Computed values

| Compound | Space group | Method | Wavenumber of the lowest-lying optical phonon at the Brillouin zone centre (negative if imaginary) [1/cm] |
|---|---|---|---|
| MnGa3 | P4_2/mnm, tetragonal | DFT-PBEsol | 60.24 |
| Ba3Au3Ag2 | Cmcm, orthorhombic | DFT-PBEsol | 24.08 |
| HgZn2Te3 | I-4m2 | DFT-PBEsol | 29.55 |
| Sc4PtCu2Ga | R-3m | PET-OMAD-S (machine-learned potential) | 62.99 |
| Ag2GeSTe2 | Cmc2_1, orthorhombic | PET-OMAD-S (machine-learned potential) | 29.54 |
| KBiSSe | R3m, rhombohedral | PET-OMAD-S+D3(BJ) (machine-learned potential) | 79.33 |
| La3PdSn3Ge2 | P-62m, hexagonal | PET-MAD-S 1.6 (machine-learned potential) | 50.14 |
| ordered Ba0.5Ca0.5AgZn | P-3m1, trigonal | SevenNet-l3i5 (machine-learned potential) | 48.85 |
| B4P2AsSb | Cm | PET-MAD-S 1.6 (machine-learned potential) | 123.7 |
| Ti2AgCu3 | P3m1, trigonal | MACE-MPA-0 (machine-learned potential) | 44.56 |
| CdHgZn3Te5 | Cm | DFT-PBEsol | 26.33 |
| Pd6Ge2S | P-62m, hexagonal | DFT-PBEsol | 67.25 |
| Au8Cu | I4/mmm | EAM (force field) | 47.48 |
| Zr4FeCu3 | P4/mmm, tetragonal | DFT-PBEsol | 47.73 |
| RuCoCuAl | F-43m, cubic | MACE-MPA-0 (machine-learned potential) | 153.4 |
| HfRhCuZn | F-43m, cubic | DFT-PBEsol | 129.6 |